compound, system, method, remark, result
amorphous In-Ga-Zn oxide (In:Ga:Zn = 2:1:3), "O atom (neighbours Ga at 1.82 Å (which has 4 O), Zn at 1.97 Å (4 O), In at 2.19 Å (5 O)), defect-free, quenched sample 4, 1 eV broadening, energy scale calibrated to ZnO's measured peak", r2SCAN with a full core hole, such values missed their lab check; a learned potential made the glass, onset of the O K-edge absorption (where the cross-section reaches 0.25 Mb) 531.66 eV; centroid of the O K-edge absorption (over 528 to 548 eV) 538.42 eV; peak energy of the O K-edge absorption (1st of 4 peaks) 532.9 eV; peak energy of the O K-edge absorption (2nd of 4 peaks) 537.3 eV; peak energy of the O K-edge absorption (3rd of 4 peaks) 544.0 eV; peak energy of the O K-edge absorption (4th of 4 peaks) 546.2 eV
amorphous In-Zn oxide (In:Zn = 5:1), "O atom (neighbours Zn at 1.92 Å (which has 4 O), In at 2.05 Å (5 O), In at 2.12 Å (5 O); 2.47 Å from the defect) at an O vacancy (charge +2; the missing O was bonded to 3 In; nearest metals In at 2.2 Å, In at 2.4 Å, In at 2.7 Å, Zn at 2.9 Å and In at 3.4 Å), 1 eV broadening, energy scale calibrated to ZnO's measured peak", r2SCAN with half a core hole, such values missed their lab check; a learned potential made the glass, onset of the O K-edge absorption (where the cross-section reaches 0.25 Mb) 530.74 eV; centroid of the O K-edge absorption (over 528 to 548 eV) 538.48 eV; peak energy of the O K-edge absorption (1st of 3 peaks) 534.9 eV; peak energy of the O K-edge absorption (2nd of 3 peaks) 542.2 eV; peak energy of the O K-edge absorption (3rd of 3 peaks) 544.2 eV
amorphous In-Ga-Zn oxide (In:Ga:Zn = 1:3:2), "mean spectrum of 8 random O atoms, defect-free, quenched sample 5, 1 eV broadening, energy scale calibrated to ZnO's measured peak", r2SCAN with a full core hole, such values missed their lab check; a learned potential made the glass, onset of the O K-edge absorption (where the cross-section reaches 0.25 Mb) 532.25 eV; centroid of the O K-edge absorption (over 528 to 548 eV) 538.65 eV; peak energy of the O K-edge absorption (1st of 2 peaks) 534.5 eV; peak energy of the O K-edge absorption (2nd of 2 peaks) 537.1 eV
amorphous In-Zn oxide (In:Zn = 1:1), "O atom (neighbours In at 2.09 Å (which has 5 O), Zn at 2.11 Å (5 O), In at 2.12 Å (5 O), In at 2.19 Å (6 O)), defect-free, quenched sample 6, 1 eV broadening, energy scale calibrated to ZnO's measured peak", LAK with a full core hole on r2SCAN geometries, such values missed their lab check; a learned potential made the glass, onset of the O K-edge absorption (where the cross-section reaches 0.25 Mb) 531.94 eV; centroid of the O K-edge absorption (over 528 to 548 eV) 538.33 eV; peak energy of the O K-edge absorption (1st of 3 peaks) 534.5 eV; peak energy of the O K-edge absorption (2nd of 3 peaks) 537.0 eV; peak energy of the O K-edge absorption (3rd of 3 peaks) 539.7 eV
"amorphous mixed oxide of indium, gallium and zinc in the atomic proportions 5:1:3", "O atom (neighbours Zn at 1.93 Å (which has 4 O), Zn at 1.97 Å (4 O), Zn at 1.98 Å (4 O), In at 2.40 Å (5 O); 3.06 Å from the defect) at an O vacancy (charge 0; the missing O was bonded to 3 In and 1 Zn; nearest metals Zn at 1.7 Å, In at 2.0 Å, In at 2.2 Å, In at 2.8 Å and Zn at 3.0 Å), spectral broadening 1 eV, measured ZnO peak used as the energy calibration standard", r2SCAN with a full core hole, such values missed their lab check; a learned potential made the glass; it may ionize in a larger cell, onset of the O K-edge absorption (where the cross-section reaches 0.25 Mb) 531.55 eV; centroid of the O K-edge absorption (over 528 to 548 eV) 538.47 eV; peak energy of the O K-edge absorption (1st of 4 peaks) 533.0 eV; peak energy of the O K-edge absorption (2nd of 4 peaks) 536.8 eV; peak energy of the O K-edge absorption (3rd of 4 peaks) 539.3 eV; peak energy of the O K-edge absorption (4th of 4 peaks) 545.8 eV
amorphous Ga-Zn-O with Ga:Zn = 1:5, "O atom (neighbours Ga at 1.83 Å (which has 4 O), Zn at 1.92 Å (4 O), Zn at 2.01 Å (4 O)), pristine, quenched model 5, 1 eV broadening, energies calibrated against the measured ZnO peak", LAK with a full core hole on r2SCAN geometries, such values missed their lab check; a learned potential made the glass, onset of the O K-edge absorption (where the cross-section reaches 0.25 Mb) 531.93 eV; centroid of the O K-edge absorption (over 528 to 548 eV) 538.45 eV; peak energy of the O K-edge absorption (1st of 2 peaks) 536.4 eV; peak energy of the O K-edge absorption (2nd of 2 peaks) 541.9 eV
"amorphous mixed oxide of indium, gallium and zinc in the atomic proportions 4:1:1", "O atom (neighbours In at 2.09 Å (which has 4 O), In at 2.17 Å (6 O), In at 2.19 Å (5 O), In at 2.27 Å (6 O)), pristine, quenched model 7, 1 eV broadening, energies calibrated against the measured ZnO peak", LAK with a full core hole on r2SCAN geometries, such values missed their lab check; a learned potential made the glass, onset of the O K-edge absorption (where the cross-section reaches 0.25 Mb) 531.68 eV; centroid of the O K-edge absorption (over 528 to 548 eV) 538.07 eV; peak energy of the O K-edge absorption (1st of 3 peaks) 533.3 eV; peak energy of the O K-edge absorption (2nd of 3 peaks) 536.6 eV; peak energy of the O K-edge absorption (3rd of 3 peaks) 539.7 eV
amorphous In-Ga-Zn oxide (In:Ga:Zn = 10:1:1), "O atom (neighbours In at 2.01 Å (which has 6 O), In at 2.10 Å (6 O), In at 2.11 Å (6 O)), defect-free, quenched sample 7, 1 eV broadening, energy scale calibrated to ZnO's measured peak", LAK with a full core hole on r2SCAN geometries, such values missed their lab check; a learned potential made the glass, onset of the O K-edge absorption (where the cross-section reaches 0.25 Mb) 531.08 eV; centroid of the O K-edge absorption (over 528 to 548 eV) 538.72 eV; peak energy of the O K-edge absorption (1st of 5 peaks) 533.0 eV; peak energy of the O K-edge absorption (2nd of 5 peaks) 536.4 eV; peak energy of the O K-edge absorption (3rd of 5 peaks) 539.3 eV; peak energy of the O K-edge absorption (4th of 5 peaks) 542.8 eV
"amorphous mixed oxide of indium, gallium and zinc in the atomic proportions 1:2:1", "O atom (neighbours Ga at 1.85 Å (which has 4 O), Ga at 1.86 Å (4 O), Zn at 2.03 Å (4 O); 3.43 Å from the defect) at an O vacancy (charge 0; the missing O was bonded to 1 In, 1 Ga and 1 Zn; nearest metals In at 1.3 Å, Ga at 1.7 Å, Zn at 3.2 Å, In at 3.4 Å and Zn at 3.5 Å), spectral broadening 1 eV, measured ZnO peak used as the energy calibration standard", r2SCAN with half a core hole, such values missed their lab check; a learned potential made the glass; includes a lasting rearrangement of the glass, onset of the O K-edge absorption (where the cross-section reaches 0.25 Mb) 532.69 eV; centroid of the O K-edge absorption (over 528 to 548 eV) 539.01 eV; peak energy of the O K-edge absorption (1st of 2 peaks) 534.4 eV; peak energy of the O K-edge absorption (2nd of 2 peaks) 538.8 eV
"amorphous mixed oxide of indium, gallium and zinc in the atomic proportions 5:1:6", "O atom (neighbours Zn at 1.93 Å (which has 4 O), Zn at 1.94 Å (4 O), Ga at 2.02 Å (5 O), In at 2.25 Å (6 O)), pristine, quenched model 6, 1 eV broadening, energies calibrated against the measured ZnO peak", r2SCAN with half a core hole, such values missed their lab check; a learned potential made the glass, onset of the O K-edge absorption (where the cross-section reaches 0.25 Mb) 532.13 eV; centroid of the O K-edge absorption (over 528 to 548 eV) 538.92 eV; peak energy of the O K-edge absorption (1st of 2 peaks) 537.3 eV; peak energy of the O K-edge absorption (2nd of 2 peaks) 539.5 eV
amorphous Ga-Zn oxide (Ga:Zn = 1:1), "O atom (of a hydroxyl; neighbours Ga at 1.88 Å (which has 4 O), Zn at 2.00 Å (5 O); H at 0.966 Å; 0.97 Å from the defect) at interstitial H (charge +1; as a hydroxyl; nearest metals Ga at 2.4 Å, Zn at 2.4 Å, Ga at 3.0 Å, Zn at 3.1 Å and Zn at 3.5 Å), 1 eV broadening, energy scale calibrated to ZnO's measured peak", r2SCAN with half a core hole, such values missed their lab check; a learned potential made the glass, onset of the O K-edge absorption (where the cross-section reaches 0.25 Mb) 534.25 eV; centroid of the O K-edge absorption (over 528 to 548 eV) 540.13 eV; peak energy of the O K-edge absorption (1st of 2 peaks) 537.3 eV; peak energy of the O K-edge absorption (2nd of 2 peaks) 542.3 eV
amorphous In-Zn-O with In:Zn = 1:2, "O atom (neighbours Zn at 1.98 Å (which has 4 O), Zn at 2.03 Å (4 O), In at 2.20 Å (5 O), In at 2.24 Å (6 O)), pristine, quenched model 6, 1 eV broadening, energies calibrated against the measured ZnO peak", LAK with a full core hole on r2SCAN geometries, such values missed their lab check; a learned potential made the glass, onset of the O K-edge absorption (where the cross-section reaches 0.25 Mb) 531.72 eV; centroid of the O K-edge absorption (over 528 to 548 eV) 538.17 eV; peak energy of the O K-edge absorption (1st of 2 peaks) 533.6 eV; peak energy of the O K-edge absorption (2nd of 2 peaks) 546.5 eV
amorphous In-Ga-O with In:Ga = 2:1, "O atom (neighbours Ga at 1.79 Å (which has 4 O), In at 2.10 Å (6 O), In at 2.13 Å (6 O)), pristine, quenched model 3, 1 eV broadening, energies calibrated against the measured ZnO peak", LAK with a full core hole on r2SCAN geometries, such values missed their lab check; a learned potential made the glass, onset of the O K-edge absorption (where the cross-section reaches 0.25 Mb) 532.04 eV; centroid of the O K-edge absorption (over 528 to 548 eV) 538.56 eV; peak energy of the O K-edge absorption (1st of 3 peaks) 534.3 eV; peak energy of the O K-edge absorption (2nd of 3 peaks) 537.6 eV; peak energy of the O K-edge absorption (3rd of 3 peaks) 543.8 eV
"amorphous mixed oxide of indium, gallium and zinc in the atomic proportions 1:1:2", "O atom (of a hydroxyl; neighbours Zn at 1.97 Å (which has 4 O), Zn at 2.00 Å (4 O), Zn at 2.38 Å (4 O); H at 0.982 Å; 0.98 Å from the defect) at interstitial H (charge +1; as a hydroxyl; nearest metals Zn at 2.3 Å, Zn at 2.4 Å, Ga at 2.8 Å, Zn at 3.1 Å and Ga at 3.2 Å), spectral broadening 1 eV, measured ZnO peak used as the energy calibration standard", r2SCAN with a full core hole, such values missed their lab check; a learned potential made the glass, onset of the O K-edge absorption (where the cross-section reaches 0.25 Mb) 533.28 eV; centroid of the O K-edge absorption (over 528 to 548 eV) 539.55 eV; peak energy of the O K-edge absorption (1st of 2 peaks) 537.1 eV; peak energy of the O K-edge absorption (2nd of 2 peaks) 541.2 eV
amorphous InGaZnO₄ generated with a cooling rate of 270 K/ps, "O atom (neighbours Zn at 2.00 Å (which has 4 O), In at 2.10 Å (6 O), In at 2.22 Å (6 O), In at 2.22 Å (6 O)), pristine, quenched model 6, 1 eV broadening, energies calibrated against the measured ZnO peak", r2SCAN with a full core hole, such values missed their lab check; a learned potential made the glass, onset of the O K-edge absorption (where the cross-section reaches 0.25 Mb) 532.02 eV; centroid of the O K-edge absorption (over 528 to 548 eV) 538.31 eV; peak energy of the O K-edge absorption (1st of 2 peaks) 533.9 eV; peak energy of the O K-edge absorption (2nd of 2 peaks) 538.0 eV
"amorphous mixed oxide of indium, gallium and zinc in the atomic proportions 2:2:1", "O atom (of a hydroxyl; neighbours Zn at 2.09 Å (which has 4 O), In at 2.16 Å (6 O), Zn at 2.18 Å (6 O); H at 0.977 Å; 0.98 Å from the defect) at interstitial H (charge +1; as a hydroxyl; nearest metals Zn at 2.4 Å, Zn at 2.6 Å, In at 2.7 Å, In at 2.7 Å and In at 2.8 Å), spectral broadening 1 eV, measured ZnO peak used as the energy calibration standard", LAK with a full core hole on r2SCAN geometries, such values missed their lab check; a learned potential made the glass, onset of the O K-edge absorption (where the cross-section reaches 0.25 Mb) 533.33 eV; centroid of the O K-edge absorption (over 528 to 548 eV) 539.35 eV; peak energy of the O K-edge absorption (1st of 3 peaks) 536.7 eV; peak energy of the O K-edge absorption (2nd of 3 peaks) 539.3 eV; peak energy of the O K-edge absorption (3rd of 3 peaks) 545.4 eV
"amorphous mixed oxide of indium, gallium and zinc in the atomic proportions 3:1:1", "O atom (neighbours Ga at 1.85 Å (which has 4 O), Ga at 1.88 Å (5 O), Ga at 1.99 Å (5 O)), pristine, quenched model 7, 1 eV broadening, energies calibrated against the measured ZnO peak", r2SCAN with a full core hole, such values missed their lab check; a learned potential made the glass, onset of the O K-edge absorption (where the cross-section reaches 0.25 Mb) 532.43 eV; centroid of the O K-edge absorption (over 528 to 548 eV) 539.01 eV; peak energy of the O K-edge absorption (1st of 2 peaks) 534.9 eV; peak energy of the O K-edge absorption (2nd of 2 peaks) 541.2 eV
"amorphous mixed oxide of indium, gallium and zinc in the atomic proportions 2:3:1", O atom (of those within 4 Å) whose 1s level changes most at an O vacancy (charge 0), r2SCAN with half a core hole, such values missed their lab check; a learned potential made the glass; some sites may ionize in a larger cell; some sites include a lasting rearrangement of the glass, "onset of the O K-edge absorption (where the cross-section reaches 0.25 Mb, with 1 eV broadening, calibrated to ZnO's measured peak, mean over the 3 sites where it's bonded to 3 In and 1 Zn) 531.08 eV; onset of the O K-edge absorption (where the cross-section reaches 0.25 Mb, with 1 eV broadening, calibrated to ZnO's measured peak, mean over the 5 sites where it's bonded to 1 In and 2 Ga) 531.68 eV; onset of the O K-edge absorption (where the cross-section reaches 0.25 Mb, with 1 eV broadening, calibrated to ZnO's measured peak, mean over the 4 sites where it's bonded to 1 In, 1 Ga and 1 Zn) 531.55 eV; centroid of the O K-edge absorption (over 528 to 548 eV, with 1 eV broadening, calibrated to ZnO's measured peak, mean over 32 sites) 538.71 eV; centroid of the O K-edge absorption (over 528 to 548 eV, with 1 eV broadening, calibrated to ZnO's measured peak, lowest of 32 sites) 538.08 eV; centroid of the O K-edge absorption (over 528 to 548 eV, with 1 eV broadening, calibrated to ZnO's measured peak, highest of 32 sites) 539.60 eV"
"amorphous mixed oxide of indium, gallium and zinc in the atomic proportions 4:2:3", "O atom (neighbours Zn at 1.91 Å (which has 4 O), Zn at 1.94 Å (4 O), In at 2.01 Å (5 O); 3.25 Å from the defect) at an O vacancy (charge +2; the missing O was bonded to 1 In, 1 Ga and 1 Zn; nearest metals Zn at 2.2 Å, In at 2.2 Å, Ga at 2.3 Å, Zn at 3.3 Å and In at 3.4 Å), spectral broadening 1 eV, measured ZnO peak used as the energy calibration standard", r2SCAN with half a core hole, such values missed their lab check; a learned potential made the glass, onset of the O K-edge absorption (where the cross-section reaches 0.25 Mb) 530.97 eV; centroid of the O K-edge absorption (over 528 to 548 eV) 538.55 eV; peak energy of the O K-edge absorption (1st of 3 peaks) 534.2 eV; peak energy of the O K-edge absorption (2nd of 3 peaks) 537.4 eV; peak energy of the O K-edge absorption (3rd of 3 peaks) 539.5 eV
amorphous In-Zn-O with In:Zn = 1:5, "O atom (neighbours Zn at 1.92 Å (which has 4 O), Zn at 1.94 Å (4 O), Zn at 1.96 Å (4 O), Zn at 2.02 Å (4 O)), pristine, quenched model 2, 1 eV broadening, energies calibrated against the measured ZnO peak", r2SCAN with half a core hole, such values missed their lab check; a learned potential made the glass, onset of the O K-edge absorption (where the cross-section reaches 0.25 Mb) 532.13 eV; centroid of the O K-edge absorption (over 528 to 548 eV) 538.84 eV; peak energy of the O K-edge absorption (1st of 2 peaks) 534.5 eV; peak energy of the O K-edge absorption (2nd of 2 peaks) 537.8 eV
"amorphous mixed oxide of indium, gallium and zinc in the atomic proportions 3:2:1", "O atom (of a hydroxyl; neighbours Ga at 1.93 Å (which has 5 O), In at 2.23 Å (6 O); H at 0.987 Å; 0.99 Å from the defect) at interstitial H (charge +1; as a hydroxyl; nearest metals Ga at 2.4 Å, In at 2.6 Å, Ga at 2.7 Å, Ga at 3.1 Å and Ga at 3.2 Å), spectral broadening 1 eV, measured ZnO peak used as the energy calibration standard", r2SCAN with half a core hole, such values missed their lab check; a learned potential made the glass; includes a lasting rearrangement of the glass, onset of the O K-edge absorption (where the cross-section reaches 0.25 Mb) 533.61 eV; centroid of the O K-edge absorption (over 528 to 548 eV) 540.04 eV; peak energy of the O K-edge absorption (1st of 2 peaks) 536.1 eV; peak energy of the O K-edge absorption (2nd of 2 peaks) 540.4 eV
non-crystalline Ga₂O₃, "O atom (neighbours Ga at 1.80 Å (which has 4 O), Ga at 1.84 Å (4 O), Ga at 2.10 Å (5 O); 2.5 Å from the defect) at an O vacancy (charge 0; the missing O was bonded to 4 Ga; nearest metals Ga at 1.2 Å, Ga at 1.7 Å, Ga at 2.2 Å, Ga at 2.5 Å and Ga at 3.5 Å), spectral broadening 1 eV, measured ZnO peak used as the energy calibration standard", LAK with a full core hole on r2SCAN geometries, such values missed their lab check; a learned potential made the glass, onset of the O K-edge absorption (where the cross-section reaches 0.25 Mb) 532.40 eV; centroid of the O K-edge absorption (over 528 to 548 eV) 538.83 eV; peak energy of the O K-edge absorption (1st of 5 peaks) 533.7 eV; peak energy of the O K-edge absorption (2nd of 5 peaks) 536.8 eV; peak energy of the O K-edge absorption (3rd of 5 peaks) 538.6 eV; peak energy of the O K-edge absorption (4th of 5 peaks) 543.2 eV
"amorphous mixed oxide of indium, gallium and zinc in the atomic proportions 2:1:2", "O atom (neighbours Zn at 1.91 Å (which has 4 O), Ga at 1.94 Å (5 O), Ga at 1.97 Å (5 O), Zn at 2.25 Å (5 O)), pristine, quenched model 6, 1 eV broadening, energies calibrated against the measured ZnO peak", r2SCAN with half a core hole, such values missed their lab check; a learned potential made the glass, onset of the O K-edge absorption (where the cross-section reaches 0.25 Mb) 532.55 eV; centroid of the O K-edge absorption (over 528 to 548 eV) 539.51 eV; peak energy of the O K-edge absorption (1st of 2 peaks) 534.3 eV; peak energy of the O K-edge absorption (2nd of 2 peaks) 541.8 eV
amorphous In-Zn oxide (In:Zn = 1:3), "O atom (neighbours Zn at 1.94 Å (which has 4 O), Zn at 1.99 Å (4 O), Zn at 2.06 Å (4 O), Zn at 2.07 Å (4 O); 3.94 Å from the defect) at an O vacancy (charge 0; the missing O was bonded to 4 Zn; nearest metals Zn at 1.2 Å, Zn at 1.5 Å, Zn at 2.6 Å, Zn at 3.0 Å and Zn at 3.0 Å), 1 eV broadening, energy scale calibrated to ZnO's measured peak", LAK with a full core hole on r2SCAN geometries, such values missed their lab check; a learned potential made the glass; it may ionize in a larger cell; includes a lasting rearrangement of the glass, onset of the O K-edge absorption (where the cross-section reaches 0.25 Mb) 531.73 eV; centroid of the O K-edge absorption (over 528 to 548 eV) 538.47 eV; peak energy of the O K-edge absorption (1st of 3 peaks) 534.5 eV; peak energy of the O K-edge absorption (2nd of 3 peaks) 539.0 eV; peak energy of the O K-edge absorption (3rd of 3 peaks) 546.1 eV